tetragonal SnGe (P4/nmm) / DFT (PBEsol) / formation energy from the elements: 0.1 eV atom⁻¹
Y2Sc2CSb2 (I4/mmm) / DFT (PBEsol) / N(E) within ~0.2 eV of E_F: 0.910 states/eV per atom / Voigt–Reuss–Hill shear modulus: 48.33 GPa / Young's modulus (Voigt–Reuss–Hill average): 122.3 GPa / C11: 175.3 GPa / C12: 43.00 GPa / C13: 41.16 GPa
monoclinic CaGeTe2 (Pm) / optB86b-vdW / V/N: 30 Å³ per atom
Ta3NbW2 (P4/mmm) / PET-OMat-S (machine-learned potential) / V/N: 17 Å³ per atom
ZrCuGa (F-43m) / DFT (r2SCAN) / N(E) within ~0.2 eV of E_F: 0.070 states/eV per atom
hexagonal WMoTaC3 (P-6) / DFT (r2SCAN) / min. optical phonon freq. at Γ (imag. as negative): 153.0 cm^-1
Mg3Zn3GeO8 (C2/m) / SevenNet-0 (machine-learned potential) / V/N: 11 Å³ per atom
monoclinic Cs2BrClF4 (P2/m) / DFT-LDA / formation energy from the elements: -2.0 eV atom⁻¹